Compound & Space group & Case & Theory & Remark & Result \\
\hline
a free-standing (110) film of 16 cation layers cut from polar orthorhombic (Pca21) HfO2 & - & polar axis c, bare & r²SCAN+rVV10 & not checked against measurements; the k-mesh can miss a band edge & electron affinity (from the bulk band edge, mean of both faces) 1.23 eV \\
one Co atom on free-standing monolayer h-BN with a single B vacancy whose 3 rim atoms are replaced by O & - & at the transition state for passing through & r²SCAN+rVV10 & - & distance from the sheet's mid-plane 0.20 Å; Bader charge of Co 0.50 e; Hirshfeld moment of Co 1.19 μB; net spin moment 1 μB; shortest Co-O distance 1.85 Å; shortest Co-B distance 2.07 Å \\
amorphous In-Ga-Zn-O (In:Ga:Zn = 2:3:1) & - & O atom (bonded to 3 In at 2.05 to 2.13 Å), non-defective cell, melt-quench realization 2 & r²SCAN with semicore states & such values missed their lab check; a learned potential made the glass & quadrupole coupling C_Q of ¹⁷O -4.06 MHz \\
Si$_3$N$_4$/Al$_{0.25}$Ga$_{0.75}$N structure with polar interfaces & - & Si atom (bonded to 4 N at 1.70 to 1.88 Å; 2.8 Å from the defect's centre; 2.2 Å into the amorphous Si3N4 from the interface at the metal face (0001) of Al0.25Ga0.75N) at an N dangling bond (backed by two Si) (charge 0; spin moment 1 μB; 3.3 Å into the amorphous Si3N4 from the interface at the metal face (0001) of Al0.25Ga0.75N) in a stack & HSE06 ΔSCF & atoms' shifts narrowly missed their lab check; one small model of the interface; the mean of any spin-split line; the frozen core made Si's shifts 12% too large in test molecules & core-level Si 2p binding-energy shift (relative to the same atom without the defect) 0.03 eV \\
CN-precovered Ru(0001) (2.0 CN per nm²) with adsorbed CHCHCHC(CH)CHC & - & surface cell area 1.02 nm² & r²SCAN+rVV10//rev-vdW-DF2 & the same calculation in rev-vdW-DF2 missed its lab check on clean surfaces & formation energy (against CH4(g) and H2(g)) 6.69 eV; change in adsorption energy from the clean surface (positive if weaker) 0.18 eV \\
a-Si$_3$N$_4$ with an areal density of 4.3 per nm² for NH$_2$ and 4.3 per nm² for NH & - & tetrakis(dimethylamido)molybdenum adsorbed on a full inhibitor layer of acetylacetone (enol) (bound by Hacac + NH2* → C5H7O2* + NH3; 3.4 per nm²), 1.16 nm² supercell & transition-state theory on optB88-vdW//r²SCAN+rVV10 & not checked against measurements; one patch of a glass that a learned potential made; the slab has a lower form; with estimated vibrations & Arrhenius activation energy of molecular desorption (250 °C) 1.13 eV; log10 of the rate constant of molecular desorption in s⁻¹ (150 °C) 6.3; log10 of the rate constant of molecular desorption in s⁻¹ (250 °C) 8.9; log10 of the rate constant of molecular desorption in s⁻¹ (350 °C) 10.6 \\
InGaZnO$_4$ in a low-density amorphous state at 5.24 g/cm³ & - & O atom (bonded to 2 Ga and 1 Zn; 2.24 Å from the defect) at interstitial H (charge +1; as a hydroxyl; nearest metals Ga at 2.4 Å, Zn at 2.7 Å, Zn at 2.9 Å, Zn at 2.9 Å and Ga at 3.1 Å) & r2SCAN meta-GGA & such values missed their lab check; a learned potential made the glass & quadrupole coupling C_Q of ¹⁷O 3.73 MHz; field-gradient asymmetry η 0.48 \\
(Ca, Ti)-codoped w-AlN with Ca on 16.7% and Ti on 16.7% of cation sites & - & zero external stress, random alloy modelled by one Al$_{32}$Ca$_8$Ti$_8$N$_{48}$ SQS & DFT (PBEsol) & - & longitudinal sound speed along c at open circuit 8.57 km/s \\
otherwise clean Si(001)-2×1 & - & reaction SiH2* → Si* + H2(g) (elimination from an adsorbed fragment; the group's H leaves with one of its own H atoms) bridging the two atoms of one dimer (Si and Si), 2.36 nm² cell & r²SCAN+rVV10 & not checked against measurements & reaction energy (to the separated products) 1.74 eV; reaction energy (to the adsorbed products, before desorption) 1.69 eV; desorption energy of the gaseous product 0.05 eV \\
cubic molybdenum & Im$\bar{3}$m, #229 & Ru substitutional & optB86b-vdW on r²SCAN geometries & not checked against measurements & solution energy (against bulk Ru) 0.59 eV \\
the gas-phase reaction W(OtBu)5 → W(OH)(OtBu)4 + Me2C=CH2 & - & - & ωB97M(2)//PBE0-D3(BJ) & not checked against measurements & reaction enthalpy at 298 K 53.5 kJ/mol \\
perovskite polymorph of CaTiO$_3$ & - & (001) film at -2% biaxial strain, space group Pm, pseudocubic axes a ≤ b, single domain at 0 K and fixed strain & r²SCAN+rVV10 with PBEsol's Born charges and ε∞ & this method missed its lab check; functionals disagree over twofold along one direction; the cell is polar, so this may be a frozen ferroelectric's response; r2SCAN+rVV10 overestimates undoped CaTiO3's permittivity & mean static permittivity 73.2; static permittivity normal to the film 73.5; static permittivity along a 72.6; static permittivity along b 73.5; static permittivity along c 73.5 \\
densified non-crystalline SiO$_2$ & - & one CO molecule, at the TS, bottleneck of one cell, ring = 9 Si + 9 O, d(bottleneck center–nearest atom) = 2.03 Å in the unperturbed host, guest–host d$_{min}$ = 2.32 Å for C···O & r²SCAN+rVV10 & the glass is a bond-switching model & Bader charge of the molecule -0.04 e; bond length in the molecule 1.141 Å; largest displacement of an atom of the glass 0.47 Å; strain energy of the glass 0.48 eV \\
amorphous InZnO_x (In/Zn = 1/3) & - & Zn atom (neighbours O at 1.90, 1.97 and 1.99 Å; H at 1.70 Å; nearest metal Zn at 2.85 Å; 1.7 Å from the defect) at interstitial H (charge 0; as H on metal; nearest metals Zn at 1.6 Å, Zn at 1.7 Å, Zn at 2.8 Å, In at 2.9 Å and Zn at 3.4 Å) & LAK on r²SCAN geometries & a learned potential made the glass; the structure isn't a minimum in HSE06; the isotropic part lacks core polarization; this form is never the stable one in HSE06 & isotropic ⁶⁷Zn hyperfine coupling -16.5 MHz; principal ⁶⁷Zn hyperfine value (smallest in size) -7.0 MHz; principal ⁶⁷Zn hyperfine value (middle in size) -16.9 MHz; principal ⁶⁷Zn hyperfine value (largest in size) -25.5 MHz \\
the gas-phase reaction ZrCp2Cl2 → ZrCp2Cl + Cl & - & - & a collision-limit estimate on PBE0-D3(BJ) with Lindemann falloff & not checked against measurements & log10 of an upper bound on the rate constant in s⁻¹ (300 °C, in 100 Pa of N2) -21.0 \\
the gas-phase reaction Ge(thd)2 → Ge(thd) + thd & - & thd: 2,2,6,6-tetramethyl-3,5-heptanedionato & PBE0-D3(BJ) & - & shortest Ge-O distance to the leaving ligand in the reactant 1.946 Å; longest Ge-O distance to the leaving ligand in the reactant 2.158 Å; total Wiberg-Mayer bond order to the leaving ligand 0.92; Bader charge on the leaving ligand in the reactant -0.71 e; electronic dissociation energy to unrelaxed fragments 422 kJ/mol \\
P in the symmetric tilt Σ3(112)/[1$\bar{1}$0] GB of fcc Rh & - & most open Rh substitutional site, solute coverage 1/0.71 nm⁻² & r2SCAN meta-GGA & this method missed its lab check & segregation energy from a substitutional site in bulk Rh (negative if bound) -0.17 eV \\
o-ZrO$_2$ (Pca2₁, polar) & - & (101) film, equibiaxial strain -3%, single domain, long axis labelled 1, polarization axis labelled 3 with its sense taken from the fluorite parent & DFT (PBEsol) & not checked against measurements & elastic constant C44 89 GPa; elastic constant C55 94 GPa; elastic constant C66 137 GPa \\
amorphous In-Ga-Zn-O (In:Ga:Zn = 5:1:3) & - & Zn atom (bonded to 4 O; to 5 O without the defect; 2.54 Å from the defect) at an O vacancy holding two H (charge 0; as two H on metals; the missing O was bonded to 3 In and 1 Zn; nearest metals In at 2.0 Å, In at 2.5 Å, Zn at 2.5 Å, In at 2.7 Å and In at 2.8 Å) & LAK on r²SCAN geometries & such values missed their lab check; a learned potential made the glass; includes a lasting rearrangement of the glass & quadrupole coupling C_Q of ⁶⁷Zn 42.9 MHz \\
lone gold adatom on suspended monolayer 1H-MoS$_2$ with a molybdenum monovacancy & - & at the first-order saddle point of the penetration path & r²SCAN+rVV10 & - & distance from the sheet's mid-plane 0.42 Å; Bader charge of Au 0.24 e; Hirshfeld moment of Au 0.20 μB; net spin moment 1 μB; shortest Au-S distance 2.38 Å; shortest Au-Mo distance 2.93 Å \\
A-type lanthanum sesquioxide & - & O vacancy, charge +1, spin 1/2, on the O site with 6 La at a mean 2.73 Å, about D3d symmetry, nucleus: O with 4 La at 2.30 to 2.45 Å, 2.3 Å from the atom with the most spin, mean of 6 alike & HSE06 hybrid DFT & - & isotropic ¹⁷O hyperfine coupling a -4.22 MHz; axial ¹⁷O hyperfine coupling b (A∥ = a + 2b) -0.64 MHz; quadrupole coupling eQVzz/h of ¹⁷O -0.50 MHz; field-gradient asymmetry η 0.04; net spin on the atom (in its Voronoi cell) 0.005 electrons; net p spin on the atom (in its PAW sphere) 0.003 electrons \\
native oxide of molybdenum, modeled as amorphous MoO$_3$ with 4.1 OH per nm² & - & reaction hexyne → C6H10* (in which its C bonds to the surface's O; hexyne = 3-hexyne), 1.46 nm² supercell & optB88-vdW//r²SCAN+rVV10 & r2SCAN+rVV10 missed its lab check on barriers; one patch of a glass that a learned potential made; the path was followed in a higher electronic state & activation barrier (from the adsorbed state) 0.99 eV; transition-state energy (relative to the separated reactants) 0.28 eV \\
clean TiN (100) facet & - & reaction RuO4 → RuO3* + O* at a full inhibitor layer of butanethiol (bound by BuSH → C4H9S* + ½ H2; 5.6 per nm²), less one molecule per cell,, A = 1.78 nm², P = 10 Pa & transition-state theory on optB88-vdW//r²SCAN+rVV10 & not checked against measurements; from a constrained structure, not a true saddle; its electronic state is in doubt; the adsorbed precursor is ionized, so this holds only at about one per cell; the inhibitors move aside, over an unknown barrier; the reference layer relaxed to a lower form; the top may be a constrained point on the way into the layer; with estimated vibrations & Arrhenius activation energy of the reaction from the adsorbed state (250 °C) 0.55 eV; log10 of the rate constant of the reaction from the adsorbed state in s⁻¹ (250 °C) 6.8 \\
ScAl7N8 & Cm & Mg on Al's site, an ordered alloy, on the 2a site with 4 N neighbours at a mean 1.91 Å, in the growth that favours it most, with chemical potentials relative to the elements of -0.85 eV for Mg and -2.23 eV for Al & r²SCAN with HSE06 band edges & the host itself is unstable; the chemical potentials are unsure; not checked against measurements & formation energy with Fermi level at valence band top (charge +1) 2.18 eV; formation energy with Fermi level at valence band top (charge -1) 2.94 eV; formation energy with Fermi level in mid gap 0.27 eV \\
atomic F adsorbed on bare Ti(0001) & - & coverage 0.84 per nm² & vdW-DF2 & the same calculation in r2SCAN+rVV10 missed its lab check & adsorption energy (negative if bound) -6.55 eV; adsorption energy (against half a free F2 molecule) -5.64 eV \\
isolated Co adatom at a close-packed step edge of Cu(100) & - & - & RPBE & - & energy at the step's foot relative to the terrace -0.410 eV \\
reaction Al(CH3CH(CH2)CH3)2I* → Al(CH3CH(CH2)CH3)I* + CH3CH(CH2)CH3* on Al-terminated θ-CuAl2(001) & - & - & r²SCAN+rVV10//rev-vdW-DF2 & this method puts whole depositions too far uphill & reaction energy (each species adsorbed separately) -0.11 eV \\
the gas-phase reaction Pb(OtBu)2 → Pb(OH)(OtBu) + Me2C=CH2 & - & - & CCSD(T)//PBE0-D3(BJ) & not checked against measurements & activation enthalpy at 298 K (one step) 245.0 kJ/mol \\
β-gallium sesquioxide & - & As atom occupying a Ga lattice site, Ga(oct) site, q = +2, N$_{def}$ = 1×10²⁶ m⁻³, no scattering by free electrons or holes, cell edges a > c > b & HSE06 (partly with r²SCAN force constants) + T-matrix and Boltzmann transport & the same calculation in r2SCAN missed its lab check on dopants that give free carriers; the defect's scattering is probably a little low & lattice thermal conductivity at 300 K (along a) 11.5 W/(m K); lattice thermal conductivity at 300 K (along b) 18.1 W/(m K); lattice thermal conductivity at 300 K (perpendicular to a and b) 15.5 W/(m K) \\
amorphous In-Ga-Zn oxide (In:Ga:Zn = 1:3:2) & - & O atom (bonded to 1 In and 2 Ga; 2.96 Å from the defect) at an O vacancy (charge 0; the missing O was bonded to 2 In and 1 Ga; nearest metals In at 1.6 Å, Ga at 1.9 Å, In at 2.0 Å, Ga at 3.2 Å and Ga at 3.2 Å) & r2SCAN meta-GGA & such values missed their lab check; a learned potential made the glass & quadrupole coupling C_Q of ¹⁷O 5.81 MHz; field-gradient asymmetry η 0.43 \\
wurtzite GaN with Zn on 12.5% of the cation sites and Mo on 4.17% of the cation sites & - & stress-free, one quasi-random Ga40Zn6Mo2N48 cell, uniform polarization reversal through the layered hexagonal structure & DFT (PBEsol) & not checked against measurements & switching barrier 346.1 meV per formula unit; energy of the reversed state relative to the start, with the dopants left in place 5.1 meV per formula unit; spontaneous polarization (half the charge switched along c) 131.8 μC/cm² \\
product complex of the gas-phase reaction CoCp(CO)2 + SiCl(OSiH3)3 → CoCl(CO)2 + Si(OSiH3)3(cyclo[CHCHCHCHCH]) & - & singlet; second reactant: a molecular model of a chloride; surface modeled: silica & ωB97M-V//ωB97X-D3(BJ) & not checked against measurements & enthalpy at 298 K relative to the separated reactants 97.8 kJ/mol \\